crystal; space group; case; functional; remark; substitution energy [eV]
famatinite-type Cu3SbSe4; -; Sb-site Sc, 1 of 4 replaced; LDA; doubtful: it includes the strain energy of another functional's geometry; -3.08
Sr3Pd7Si2; C2/m; Si-site Bi, 1 of 6 replaced; PBEsol; -; 2.19
AgHg2GaS4; I-42m; Cu substituting for Ag, 1 in 4; HSE06; doubtful: it includes the strain energy of another functional's geometry; -0.10
Sr3CaIrO6; R-3c; Cl substituting for O, 1 in 24; r2SCAN+D3(BJ); doubtful: it includes the strain energy of another functional's geometry; 1.49
SrFe2PAs; I4mm; Sn substituting for As, 1 in 5; SCAN+rVV10; -; 1.77
AlB2-type magnesium diboride; P6/mmm; Mg-site Bi, 1 of 8 replaced; LAK; doubtful: it includes the strain energy of another functional's geometry; 4.39
In3Al2P3Sb2; Cm; P-site Ge (site 3 of 3), 1 of 9 replaced; LDA; doubtful: it includes the strain energy of another functional's geometry; 1.25
PbSn2ZnS4; P1; Zn-site Cu, 1 of 4 replaced; PET-OMat-S (machine-learned potential); -; 1.25
Li2CuAsS4; I-42m; Li-site Zn, 1 of 8 replaced; LDA; doubtful: it includes the strain energy of another functional's geometry; 1.13
La3RhAl3Sn2; P31m; Ge substituting for Sn, 1 in 6; r2SCAN; -; -0.19
HfTiP; P31m; Zr substituting for Hf, 1 in 9; SevenNet-0 (machine-learned potential); -; -0.14
Mo3S2SeTe3; Cm; Mo-site In (next to 1 S, 2 Se and 3 Te), 1 of 15 replaced; rVV10; -; 3.39
B5P3AsSb; R3m; P-site Ge (site 3 of 3), 1 of 12 replaced; PET-OMat-S (machine-learned potential); -; 1.44
baddeleyite (zirconia); -; Zr-site Pt, 1 of 8 replaced; r2SCAN; -; 10.48
Zn7S6Te; P1; S-site P (site 5 of 6), 1 of 12 replaced; PBEsol; doubtful: it relaxed to a cell whose proportions differ from the given one's by over 8%; 1.93
Pt2Ni2Cu2Al9; P-3m1; Al-site Zn (next to 6 Ni), 1 of 27 replaced; PBEsol; -; 0.77
Y3AsTe2; P-3m1; La substituting for Y (next to 3 As and 3 Te), 1 in 12; r2SCAN; -; -0.25
Ti6NO; R-3; O-site C, 1 of 4 replaced; SevenNet-l3i5 (machine-learned potential); -; 3.70
LuF3; Pm-3m; O substituting for F, 1 in 24; r2SCAN+rVV10; -; 4.49
tetragonal Pt3Al; P4/mbm; Al-site Sc, 1 of 8 replaced; mBEEF; doubtful: it includes the strain energy of another functional's geometry; -1.51
Ti3SiN2; P63/mmc; Si-site Al, 1 of 8 replaced; LDA; doubtful: it includes the strain energy of another functional's geometry; 0.13
MgGaAlSe2Te2; P1; Bi substituting for Se (site 1 of 2), 1 in 10; PET-OMat-S (machine-learned potential); -; 2.38
In5Ga3P8; P1; In-site Sn (site 1 of 5), 1 of 10 replaced; r2SCAN+rVV10; doubtful; 1.50
α-germanium nitride; -; Ge-site Cr (site 2 of 2), 1 of 12 replaced; r2SCAN; -; -0.05